- amorphous InGaZnO4, O atom (bonded to 2 In and 1 Ga; 2.93 Å from the defect) at an O vacancy (charge 0; the missing O was bonded to 1 In and 3 Ga; nearest metals Ga at 1.8 Å, Ga at 2.3 Å, Ga at 2.3 Å, In at 2.4 Å and Ga at 3.6 Å): r²SCAN (remark: such values missed their lab check; a learned potential made the glass; it may ionize in a larger cell) ¹⁷O C_Q 5.82 MHz, asymmetry parameter of the nuclear quadrupole interaction 0.28